DFT results

## GdInPt2, slab cut parallel to the (10-10) plane, about 8 Å thick, with La for the outermost Gd
HSE06 hybrid DFT results
density of states within about 0.2 eV of the Fermi energy: 0.398 states/eV per atom
spin polarisation near the Fermi level: -0.57 %
largest on-site spin moment: 7.040 μB

## Ni4P2Ta (P4_2/mnm), (001) surface plane, 8.7 Å film
r2SCAN+rVV10 results
density of states within about 0.2 eV of the Fermi energy: 0.689 states/eV per atom

## InTi4, slab cut parallel to the (010) plane, about 8 Å thick ({001} on the underlying tetragonal axes), with Tl for the outermost In
DFT (PBEsol) results
density of states within about 0.2 eV of the Fermi energy: 1.486 states/eV per atom
spin polarisation near the Fermi level: 5.97 %
largest on-site spin moment: 0.492 μB

## InNi4Sb (Cmcm), (010) surface plane, 8.7 Å film
r2SCAN meta-GGA results
density of states within about 0.2 eV of the Fermi energy: 0.841 states/eV per atom

## Ge2OSc4 (I4/mmm)
vdW-DF3-opt1 results
density of states within about 0.2 eV of the Fermi energy: 1.070 states/eV per atom

## SrMgZn (P4/nmm)
N12 results
density of states within about 0.2 eV of the Fermi energy: 0.686 states/eV per atom

## Al3PdSi2Y3, slab cut parallel to the (10-10) plane, about 12 Å thick (on the ordered crystal's own axes)
HISS results
density of states within about 0.2 eV of the Fermi energy: 0.182 states/eV per atom

## Pt4NiAg (P4/mmm)
HSE03 results
density of states within about 0.2 eV of the Fermi energy: 0.470 states/eV per atom
spin polarisation near the Fermi level: -25.75 %
largest on-site spin moment: 1.279 μB

## CuHfPd2 (Pmmn), (100) surface plane, 9.1 Å film
OFR2 results
density of states within about 0.2 eV of the Fermi energy: 0.513 states/eV per atom

## ScHfCoZn (P4mm), (110) surface, 6.7 Å film
HSE06 hybrid DFT results
density of states within about 0.2 eV of the Fermi energy: 0.323 states/eV per atom
largest on-site spin moment: 1.766 μB

## MoTa3W3 (R3m), (11-20) surface plane, 11.3 Å film
DFT (PBEsol) results
density of states within about 0.2 eV of the Fermi energy: 0.722 states/eV per atom

## C2MoSi (R3m), (11-20) surface plane, 4.6 Å film
DFT (PBEsol) results
density of states within about 0.2 eV of the Fermi energy: 0.441 states/eV per atom

## BaBi3Pt (Pmn2_1), (010) surface plane, 13.1 Å film
r2SCAN meta-GGA results
density of states within about 0.2 eV of the Fermi energy: 0.442 states/eV per atom

## FeTa2V (Fm-3m), (110) surface plane, 4.3 Å film
DFT (PBEsol) results
density of states within about 0.2 eV of the Fermi energy: 1.194 states/eV per atom

## Rh7Pt2 (P-31m), (0001) surface, 19.8 Å film
r2SCAN meta-GGA results
density of states within about 0.2 eV of the Fermi energy: 1.545 states/eV per atom

## TaSeTe (P3m1), sheet, 2 layers
rev-vdW-DF2 results
density of states within about 0.2 eV of the Fermi energy: 0.672 states/eV per atom

## IrCo5Al6 (Cmmm), (010) surface, 18.2 Å film
HISS results
density of states within about 0.2 eV of the Fermi energy: 0.174 states/eV per atom

## Ga3LaZn (P2_1/m), (001) surface plane, 22.8 Å film
DFT (PBEsol) results
density of states within about 0.2 eV of the Fermi energy: 0.348 states/eV per atom

## Pd3S2 (R32), (10-11) surface plane, 17.5 Å film
r2SCAN meta-GGA results
density of states within about 0.2 eV of the Fermi energy: 0.397 states/eV per atom

## ZrTaIr2 (P4/mmm)
HSE12s results
density of states within about 0.2 eV of the Fermi energy: 0.594 states/eV per atom
average band velocity magnitude at E_F: 4.562 10⁵ m/s

## GaIn5Mg4 (P-1), (100) surface plane, 10.2 Å film
DFT (PBEsol) results
density of states within about 0.2 eV of the Fermi energy: 0.475 states/eV per atom

## Sn (P6_3/mmc), (0001) surface plane, 15.1 Å film, hydrogen-capped
PBEsol+D3 results
density of states within about 0.2 eV of the Fermi energy: 0.028 states/eV per atom

## CoAu5 (P4/mmm), (110) surface, 8.1 Å film
HSE12s results
remark: doubtful: the cells may be in different spin or electronic states, so their differences needn't come from the stated change
density of states within about 0.2 eV of the Fermi energy: 0.247 states/eV per atom
spin polarisation near the Fermi level: -0.10 %
largest on-site spin moment: 2.705 μB

## CGaV2 (R-3m), (11-20) surface plane, 8.7 Å film
MS0 results
density of states within about 0.2 eV of the Fermi energy: 0.637 states/eV per atom

## Ag3CuAl2 (P4mm), (110) surface, 8.6 Å film
DFT (PBEsol) results
density of states within about 0.2 eV of the Fermi energy: 0.314 states/eV per atom

## half-Heusler MgPdSb (F-43m)
HISS results
density of states within about 0.2 eV of the Fermi energy: 0.343 states/eV per atom
average band velocity magnitude at E_F: 9.802 10⁵ m/s

## Mn8Si (I4/mmm), (110) surface, 5.2 Å film
DFT (PBEsol) results
remark: doubtful
density of states within about 0.2 eV of the Fermi energy: 1.263 states/eV per atom
spin polarisation near the Fermi level: 2.73 %
largest on-site spin moment: 2.800 μB

## Ti2Pd5 (C2/c), (001) surface, 7.1 Å film
DFT (PBEsol) results
density of states within about 0.2 eV of the Fermi energy: 0.748 states/eV per atom

## CoHfSi (Pnma), (001) surface plane, 7.0 Å film
r2SCAN meta-GGA results
density of states within about 0.2 eV of the Fermi energy: 0.903 states/eV per atom

## Ag3Al (C2/c), (001) surface plane, 11.7 Å film
DFT-LDA results
density of states within about 0.2 eV of the Fermi energy: 0.303 states/eV per atom

## AgZn4 (I4/mmm), (001) surface plane, 9.6 Å film
DFT (PBEsol) results
remark: doubtful
density of states within about 0.2 eV of the Fermi energy: 0.419 states/eV per atom

## Pd3Pt2Y (R-3m), (0001) surface plane, 7.0 Å film
HSE06 hybrid DFT results
remark: doubtful
density of states within about 0.2 eV of the Fermi energy: 0.456 states/eV per atom